formula, system, theory, remark, shortest Al–O bond [Å], distance from Al to its farthest bonded O neighbor [Å], Al–Cl(ads) bond length [Å]
"Al2O3(0001) (α phase, clean surface)", "surface Al atom (bonded to 3 O, and to Cl of the adsorbate; 0.3 Å above the adsorbate-free surface's top heavy atom) beside reacted SiMeCl3 (split into CH3Cl2Si (on Al and O) and Cl (on Al)), at a coverage of 0.73/nm²", r2SCAN+rVV10, other products may be lower, 1.71, 1.72, 2.38